First-principles data

Within PBEsol, CdLi$_{2}$SiO$_{4}$ (Pmm2) is found to have a mean high-frequency relative permittivity of 4.079 and an orientationally averaged refractive index in the long-wavelength limit of 2.020. A neutral N self-interstitial in Nb$_{2}$TaN$_{3}$ (P$\bar{6}$m2) (24-atom host supercell, chemical potentials taken from the elemental phases) was studied in r2SCAN, where its formation energy E$_{f}$ equals 5.3 eV. Within PBEsol, a (0 1 0)-oriented surface of Cu$_{2}$RbCsO$_{4}$ (Amm2) (film thickness 12.7 Å) is found to have a mean nearest-neighbour (NN) spacing of 2.065 Å, a slab thickness between the outermost nuclei of 10.42 Å and a shortest interatomic distance of 1.821 Å. A N dopant on an O site in a sheet of Tl$_{2}$O (dopant: N, 25%) was studied in rSCAN, where its electron affinity equals 4.5 eV. A neutral Se vacancy in Mn2SeTe (Cm) (32-atom cell) was studied in HSE03, where its net spin magnetization integrated over the cell equals 0.000 μB and its largest local spin magnetic moment μ$_{spin}$ equals 4.504 μB. A (0 1 0)-oriented surface of SnMg$_{2}$Li (Cm) (film thickness 8.3 Å) was studied in PBEsol, where its density of states N(E) averaged over approximately E$_{F}$ ± 0.2 eV equals 0.208 states/eV per atom. Mg$_{3}$CaTe$_{8}$ (R$\bar{3}$) was studied in PBEsol, where its average volume per atom equals 30 Å³ per atom. Within LDA, TiSiO$_{4}$ (Cmmm) is found to have an average volume per atom of 9 Å³ per atom. Within LDA, a Hg dopant on an Al site in AlGa$_{3}$AsP$_{2}$Sb (Aem2) (1 out of 4) is found to have a calculated max. energy gap near E$_{F}$ of 0.441 eV and a calculated ε(lowest unoccupied) − ε(highest occupied) of 0.000 eV. A (10$\bar{1}$0)-oriented surface of anti-NiAs-type NbN (film thickness 10.3 Å) was studied in LDA, where its density of states N(E) averaged over approximately E$_{F}$ ± 0.2 eV equals 0.542 states/eV per atom. CdMgGa$_{2}$In$_{2}$O$_{8}$ (Pm) was studied in MACE-MPA-0+D3(BJ) (machine-learned potential), where its formation enthalpy equals -2.0 eV per atom. A neutral S interstitial in 2H-MoS2 (P63/mmc) (under +0.75% of biaxial strain in the (0001) plane, 24-atom cell) was studied in r2SCAN+rVV10, where its calculated max. energy gap near E$_{F}$ equals 0.540 eV and its calculated ε(lowest unoccupied) − ε(highest occupied) equals 0.540 eV.